1. amorphous InGaZnO4 of low density (5.53 g/cm³), Ga atom (bonded to 4 O; 3.66 Å from the defect) at interstitial H (charge -1; as a hydroxyl; nearest metals In at 2.6 Å, Ga at 2.6 Å, Ga at 3.1 Å, In at 3.3 Å and Ga at 3.4 Å): r²SCAN (remark: such values missed their lab check; a learned potential made the glass; metals trap two of the electrons, and in HSE06 such forms are almost never as stable as charge +1) ⁷¹Ga NMR quadrupolar coupling parameter C_Q -12.3 MHz, quadrupolar asymmetry 0.30